Computed values

When a (11-20) slab of BeZn2S3 (P3m1, #156) (7.3-Å-thick slab) is calculated with HSE06@PBE, the calculated bandgap is 4.15 eV.
When a (010)-oriented slab of HfSnO4 (~7 Å slab cut parallel to the {100} planes of the tetragonal parent structure) is calculated with GGA-PBEsol, the electron affinity χ is 5.48 eV.
We ran GGA-PBE on a (100) slab of SrCu2O3 (Pmmn, #59) (6.0-Å-thick slab) and found that its surface formation energy is 0.79 J m⁻².
When a neutral titanium-on-copper antisite defect (Ti_{Cu}) in B11 TiCu (supercell of 32 atoms) is calculated with GGA-PBE, the largest displacement of a host atom is 0.105 Å.
We ran PET-MAD-S 1.6 (machine-learned potential) on Na3Ag2Cl5 (R-3m, #166) and found that its softest optical mode frequency at q = 0 (negative if unstable) is 37.89 cm⁻¹.
We ran rSCAN on an antimony substitutional on lead (Sb_{Pb}) in SrPbNb2O6 (Fm-3m, #225) (1 of 4 replaced) (remark: doubtful: it includes the strain energy of another functional's geometry) and found that its energy of substitution is 2.75 eV.
We ran GGA-PBE on the (010) surface of FeAsS (P21/c) (11.2 Å film) (remark: doubtful: it includes the strain energy of another functional's geometry) and found that its surface formation energy is 1.16 J m⁻².
We ran DFT-LDA on a nanosheet of AlP and found that its electron affinity χ is 3.23 eV.
We ran r²SCAN on a neutral chromium vacancy defect (v_{Cr}) (7-fold site) in AuFeCr2Te6 (R3, #146) (vs. pure elements, 30 atoms/cell) (remark: doubtful: it includes the strain energy of another functional's geometry) and found that its formation energy is 1.30 eV.
We ran r²SCAN on ordered Mg0.25Zn0.25Cd0.5O (Pm, #6) and found that its crystallographic density D_x is 5.621 g/cm³, its average nearest-neighbor distance is 2.026 Å, its unit-cell parameter a is 5.481 Å, its lattice parameter b is 3.397 Å, its c is 6.005 Å and its β (conventional cell) is 90.12 degrees.
When IrSn2 (Fm-3m) is calculated with r²SCAN (remark: doubtful: it includes the strain energy of another functional's geometry), the heat of formation is -0.34 eV atom⁻¹.
When the (11-20) surface of Mg2SSe (R3m) (10.1 Å film) is calculated with HSE06@PBE, the IP is 6.83 eV.
We ran PET-OMAD-S (machine-learned potential) on GeSnPCl (R3m, #160) and found that its V/N is 22.7 Å3/atom.
When the (11-20) surface of Ge3C (P-6m2) (5.4 Å film) is calculated with GGA-PBEsol (remark: doubtful), the density of states within about 0.2 eV of the Fermi energy is 0.274 states/eV per atom.
When luzonite AlGa3As4 (P-43m) is calculated with GGA-PBEsol, the V/N is 22.7 Å3/atom.
We ran r²SCAN on a neutral yttrium vacancy defect (v_{Y}) in AuCu3-type YIn3 (supercell of 32 atoms) and found that its avg. 1NN radial relaxation around the defect (+ outward, − inward) is -0.105 Å and its largest displacement of a host atom is 0.105 Å.
When a (110) slab of Hf2VRh (P4/mmm, #123) (9.1-Å-thick slab) is calculated with GGA-PBE, the vacuum work function is 4.22 eV.
When a (100) slab of LaCuOSe (P4/nmm, #129) (4.0-Å-thick slab) is calculated with LAK, the IP is 4.04 eV.
We ran PBEsol+U on a zinc substitutional on mercury (Zn_{Hg}) (next to 1 Se and 3 Te) in ordered HgSe0.5Te0.5 (R3m, #160) (1 of 14 replaced) and found that its calculated HOMO-LUMO gap is 0.000 eV.
We ran PET-MAD-S 1.6+D3(BJ) (machine-learned potential) on ordered Sc0.5In0.5N (C2/m, #12) and found that its softest optical mode frequency at q = 0 (negative if unstable) is 123.7 cm⁻¹.
We ran PET-OMat-S (machine-learned potential) on a (001) slab of AgAl3 (C2/m, #12) (14.4-Å-thick slab) and found that its surface formation energy is 0.79 J m⁻².
When a neutral rubidium vacancy defect (v_{Rb}) in Rb2KTaO8 (I-42m, #121) (vs. pure elements, 24 atoms/cell) is calculated with GGA-PBEsol, the formation energy is 3.98 eV.
We ran r²SCAN on neutral oxygen at an interstitial site (O_{i}) in ordered Zr0.2Ti0.8N (I4/m, #87) (supercell of 30 atoms) and found that its density of states within about 0.4 eV of the Fermi energy is 0.377 states/eV per atom.
When HfZr2N3 (Immm, #71) is calculated with TPSS, the density of states within about 0.4 eV of the Fermi energy is 0.316 states/eV per atom.